{"formula": "hydroxylated wurtzite ZnO(0001) (5.6 bridging OH nm⁻²)", "case": "reaction O-H* + Zn(iPr)2 → O-Zn(iPr)* + C3H8 (first ligand exchange), cell cross-section 1.08 nm² parallel to the surface", "xc": "RPBE//r2SCAN+rVV10", "remark": "r2SCAN+rVV10 missed its lab check on barriers; a barrierless path may exist; a lower path may exist; the polar slab has an unscreened field", "transition-state energy relative to the adsorbed state [eV]": 0.48, "energy of the transition state above the separated reactants [eV]": 1.02, "backward barrier from the adsorbed products [eV]": 1.57, "overall activation energy, largest rise from any state to a later one, with desorption included [eV]": 1.02}
{"formula": "4H-SiC(000-1) surface with each topmost C atom terminated by one H atom", "case": "etch step (*Si)CH3 + *Si-H → *Si-*Si + CH4(g) (CH4 leaving, with a neighbour's H; once the site has reacted with 2 H2), computational cell spanning 0.98 nm² in the surface plane", "xc": "RPBE//r2SCAN+rVV10", "remark": "r2SCAN+rVV10 missed its lab check on barriers; on the hexagonally stacked one of this polytype's two terraces", "E_act [eV]": 1.09}